DFT results

Within rVV10, the (110) surface of rock-salt TiN [Fm-3m] (9.0 Å film) (remark: doubtful: it includes the strain energy of another functional's geometry) is found to have a specific surface energy of 2.9 J m-2.
Within SevenNet-l3i5 (machine-learned potential), hexagonal Ta3Co3Ge2Si [P-62m] is found to have a ΔHf of -0.5 eV/atom.
A sheet of YNbSe6 was studied in DFT-PBE (remark: doubtful), where its work function Φ equals 5.5 eV.
A neutral Lu vacancy (site 1 of 2) in Lu2NbVO8 [I-4] (24-atom cell, from the pure elements) was studied in DFT-PBEsol (remark: doubtful), where its ΔEf equals 14.6 eV.
Within DFT-PBE, B27 TiSi(010) (thickness t = 5.4 Å) is found to have a work function Φ of 4.0 eV.
orthorhombic ordered InBr0.5I0.5(010) [Amm2] (thickness t = 11.6 Å) was studied in DFT-PBEsol, where its electron affinity equals 3.7 eV.
A (100) film of Al3N2As (film thickness ~10 Å, plane indexed on the ordered lattice, Sb replacing the outermost As atoms) was studied in PBE+D4, where its calculated Eg equals 1.3 eV.
Sb substituting for Si in CrB-type CaSi [Cmcm] (25% Sb) was studied in DFT-PBE (remark: doubtful: the average over energy may be far from the value at the Fermi level itself, and can even change the other way), where its DOS within ~0.4 eV of EF equals 0.470 states/eV per atom.
orthorhombic Ti2N2O(010) [Cmc21] (thickness t = 9.0 Å) was studied in DFT-PBEsol, where its electron affinity equals 2.7 eV.
An Al-for-Fe substitution in CuAl2-type Zr2Fe (substituted fraction x = 1/8) was studied in DFT (r2SCAN), where its lattice parameter a equals 6.318 Å, its unit cell dimension c equals 5.694 Å, its mean distance between the dopant and its 10 nearest neighbours equals 2.832 Å and its relative variation of the volume per atom equals 2.071 %.
orthorhombic Na2CuO2(010) [Immm] (thickness t = 6.8 Å) was studied in DFT (r2SCAN), where its magnetization M equals 0.2 μ_B/atom.
cubic Ce [Fm-3m] was studied in DFT-PBEsol, where its DOS within ~0.4 eV of EF equals 2.751 states/eV per atom.